First-principles data

ordered Ta0.5Nb0.5C (space group #123) by AM05 -> mean density of states in a window of roughly ±0.4 eV centred on E_F 0.333 states/eV per atom, mixing energy relative to TaC and NbC in the Fm-3m structure -2.110 meV per atom
KLaTa2O6 (space group #65), substitutional F on the O site (F_O) (site 1 of 3), 1 in every 18 substituted by GGA-PBE -> mean density of states in a window of roughly ±0.4 eV centred on E_F 0.284 states/eV per atom
delta′-dititanium nitride (space group #141) by DFT-LDA -> mean density of states in a window of roughly ±0.4 eV centred on E_F 0.480 states/eV per atom
gamma-CuTi-type TiAg, substitutional Hf on the Ti site (Hf_Ti), 6.25% Hf doping by GGA-PBEsol -> mean density of states in a window of roughly ±0.4 eV centred on E_F 0.556 states/eV per atom
full-Heusler Co2ZrGa (space group #225) by GGA-PBEsol -> mean density of states in a window of roughly ±0.4 eV centred on E_F 0.601 states/eV per atom, spin polarization near E_F 32.84 %, maximum local spin moment 0.559 μ_B
GaB6As (space group #5), neutral O in an interstitial position (O_i), 32-atom supercell by r²SCAN (remark: doubtful: the average over energy may be far from the value at the Fermi level itself, and can even change the other way) -> mean density of states in a window of roughly ±0.4 eV centred on E_F 0.054 states/eV per atom
B2 MgAu (space group Pm-3m) by GGA-PBEsol (remark: doubtful) -> mean density of states in a window of roughly ±0.4 eV centred on E_F 0.314 states/eV per atom
CrFeB4 (space group #187), neutral Cr on the Fe site (Cr_Fe), 24-atom supercell by r2SCAN+rVV10 -> mean density of states in a window of roughly ±0.4 eV centred on E_F 0.350 states/eV per atom